{"compound": "lanthanum rhodium telluride (La4RhTe3)", "space_group": "P2/c, No. 13", "method": "r2SCAN+rVV10", "remark": "the magnetic order is undecided", "largest atomic magnetic moment [Bohr magnetons]": 0.08, "magnetisation μ_0M [T]": 0.04, "Fermi-level spin polarization magnitude [%]": 39, "magnetic energy difference ΔE = E_other − E_FM (lowest-energy other order) [meV per magnetic atom]": 4}
{"compound": "C1 Sb1 Sc2", "space_group": "P63/mmc, No. 194", "method": "r²SCAN", "G [GPa]": 62, "tensile modulus [GPa]": 157}
{"compound": "calcium molybdenum oxide (Ca3MoO6)", "space_group": "P21/c, No. 14", "method": "HSEsol", "mean atomic volume [Å³ per atom]": 12.4}
{"compound": "Ba1 O4 Sr1", "space_group": "P1, No. 1", "system": "no spin", "method": "r2SCAN0", "mean atomic volume [Å³ per atom]": 15.6}
{"compound": "calcium vanadium oxide (CaV4O6)", "space_group": "P21/m, No. 11", "method": "r2SCAN+U", "net spin moment [μB/atom]": 0.00}
{"compound": "cesium telluride (Cs2Te2)", "space_group": "Pbam, No. 55", "method": "r²SCAN", "high-frequency dielectric constant ε_∞ (r2SCAN)": 4.76}
{"compound": "As1 Cd1 Ge1 P1 Sn1", "space_group": "P1, No. 1", "method": "r2SCAN+rVV10", "density ρ [g/cc]": 5.72, "energy above the convex hull of competing phases [meV atom⁻¹]": 82, "atomization energy per atom [eV atom⁻¹]": 3.15, "DOS at the Fermi level [per eV per atom]": 0.04}
{"compound": "magnesium cadmium zinc telluride (MgCd2ZnTe4)", "space_group": "I-4, No. 82", "system": "(110)-oriented surface", "method": "r2SCAN+rVV10", "electron affinity (semilocal DFT) [eV]": 4.03, "ionization energy (IE) calculated with a semilocal XC functional [eV]": 5.68}
{"compound": "Zr-Zn-In compound Zr2Zn2In", "space_group": "Cmmm, No. 65", "system": "(061)-oriented surface", "method": "r²SCAN", "work function φ [eV]": 4.08}
{"compound": "magnesium cadmium zinc oxide (Mg14CdZnO16)", "space_group": "P4/mmm, No. 123", "method": "r²SCAN", "high-frequency dielectric constant ε_∞ (r2SCAN)": 3.22}
{"compound": "Cu2 Ga2 S3 Se1", "space_group": "C2, No. 5", "method": "r²SCAN", "mean atomic volume [Å³ per atom]": 19.3}
{"compound": "bismuth scandium oxide (BiScO4)", "space_group": "P2/c, No. 13", "method": "r2SCAN's harmonic phonons", "zero-point correction to E_g from r2SCAN phonons, excluding lattice expansion [meV]": -401, "vibrational correction to E_g at 300 K and fixed lattice constants from r2SCAN lattice dynamics [meV]": -521}
{"compound": "Ba-Cu compound BaCu", "space_group": "P63/mmc, No. 194", "method": "r2SCAN+rVV10", "bulk modulus B [GPa]": 19}
{"compound": "Ca2 Ge1 O4", "space_group": "Fd-3m, No. 227", "method": "r²SCAN", "density ρ [g/cc]": 3.98, "energy above the convex hull of competing phases [meV atom⁻¹]": 150, "atomization energy per atom [eV atom⁻¹]": 5.43, "measured": "Ca2 Ge1 O4 (γ, olivine type, Pnma): density 3.53 g/cm³"}
{"compound": "hafnium zirconium nitride (HfZr3N4)", "space_group": "R-3m, No. 166", "method": "r²SCAN", "E_surf for the lowest-energy termination of the most easily formed face in the N-rich limit [J/m^2]": 1.53}
{"compound": "barium zinc tungsten oxide (Ba2ZnWO6)", "space_group": "Fm-3m, No. 225", "method": "r²SCAN", "hydrogenic donor binding energy [meV]": 47.1, "donor Bohr radius [angstrom]": 4.8, "static dielectric constant for point-charge screening": 32.3}